Calculated properties

orthorhombic Ga3AsBi2 (space group Imm2, #44) was studied in PET-MAD-S 1.6 (machine-learned potential), where its V/N equals 28.7 Å^3/atom.